Simulation summary

titanium niobium oxide(010) (Cm), top layer TiNb2O7, then TiNb2O7, from the bulk band edges
functional: DFT-HSE06
conduction band minimum below the vacuum level: 4.8 eV

TmFe2Si2 (thulium iron silicide) (I4/mmm), (103) surface, top layer Fe, then Si
functional: DFT-r2SCAN
vacuum work function: 4.0 eV

strontium dialuminate (C2/c), O_i
functional: r²SCAN with HSE06 band edges
remark: further charges may be stable
ZPL position for electron capture by a center of charge -1: 2.79 eV
Franck–Condon shift for electron capture at charge -1: 2.55 eV

zinc blende cadmium telluride (F-43m), V_Cd-P_Te
functional: DFT-r2SCAN
remark: the host may rearrange around P_Te–v_Cd(+1); the host may rearrange around P_Te–v_Cd(0); P_Te–v_Cd can rearrange into a lower defect
metastable E(0/+) - E_VBM: 0.48 eV

hexagonal PuH3 (P63/mmc), (0001) surface, ending in H over PuH, from the bulk band edges
functional: DFT-HSE06
ionization energy: 5.2 eV

2H-MoS2 (P63/mmc), C on S's site next to W on Mo's site
functional: DFT-r2SCAN
remark: at or just beyond a band edge in HSE06
E(2−/−) - E_VBM: 1.09 eV

InNb0.25Ta0.75O4 (P2/c), random alloy
functional: DFT-HSE06
band gap from the valence band maximum to the conduction band edge near k = (0.23, 0, −0.4): 5.17 eV
bandgap to the lowest conduction state at the zone-edge wave vector (0, 0.5, 0): 5.23 eV
band gap from the valence band maximum to the conduction band edge near k = (0.04, 0.5, −0.13): 5.29 eV
band gap from the valence band maximum to the conduction band edge near k = (0.27, 0.5, −0.36): 5.32 eV

TaSe5 (Cmcm), (021) surface, ending in Se over Se and Se
functional: r²SCAN+rVV10
azimuthally averaged tensile surface stress: -0.2 N/m

LiCo2Ge (lithium cobalt germanide) (Fm-3m), (100) surface, top layer LiGe, then 2 Co and, on the other side, top layer 2 Co, then LiGe
functional: DFT-r2SCAN
average surface energy: 1.62 J/m^2
mean tensile surface stress τ (in-plane average): 2.7 N/m

ScNbIr2Sb2 (scandium niobium iridium antimonide) (Pmn2_1), (001) surface, top layer a half layer of Ir, then Ir and NbSb, from the bulk band edges
functional: DFT-HSE06
ionization energy: 4.2 eV

Na3Th(PO4)(P2O7) (P-1), (010) surface, top layer O, then a half layer of Na and O
functional: DFT-r2SCAN
surface energy γ: 0.4 J/m^2

LaScNi2Ga2 intermetallic (P-3m1), (0001) surface, top layer La, then NiGa
functional: DFT-r2SCAN
vacuum work function: 3.0 eV

t-zirconia, Ru_i, Δμ at the growth limit of lowest defect ΔH_f
functional: r²SCAN with HSE06 band edges
remark: further charges may be stable
midgap formation energy: 3.36 eV

Nb2CS MAX phase (P63/mmc), neutral S vacancy, S-rich
functional: DFT-r2SCAN
unrelaxed defect formation energy: 2.88 eV
ΔM_net: 0.0 Bohr magnetons

B2 LaCd(111), top layer La, then Cd
functional: DFT-r2SCAN
vacuum work function: 2.4 eV

monoclinic hafnium oxide (P2_1/c), Ti_Hf-C_O
functional: DFT-HSE06
remark: some electrons of C_O–Ti_Hf(-3) may be the host's own
E(3−/2−) - E_VBM: 5.01 eV
E_CBM - E(3−/2−): 0.68 eV